First-principles data

With DFT-r2SCAN, we obtain for CuGaLa$_{2}$O$_{6}$ (P2$_{1}$/c) a formation energy of -2.61 eV per atom.

Calculations on Ag$_{2}$MgS$_{4}$Si (I$\bar{4}$) with DFT-r2SCAN yield a formation energy of -0.79 eV per atom.

Calculations on 4H-barium manganite with DFT-r2SCAN yield a formation energy of -2.61 eV per atom.

Calculations on Ga$_{8}$O$_{27}$STi$_{8}$ (P1) with DFT-HSE06 yield a formation energy of -2.52 eV per atom.

Calculations on Pt2As (P63/mmc) with DFT-r2SCAN yield a formation energy of -0.29 eV per atom.

Calculations on N$_{4}$NaTa$_{3}$ (P6$_{3}$/mmc) with DFT-r2SCAN yield a formation energy of -1.06 eV per atom.

With DFT-r2SCAN, we obtain for Co$_{8}$Mn$_{3}$Si$_{5}$ (Pm$\bar{3}$m) a formation energy of -0.48 eV per atom.

Calculations on Cs7Rb2Ag3As2I6 (R-3m) with r2SCAN+rVV10 yield a formation energy of -1.23 eV per atom.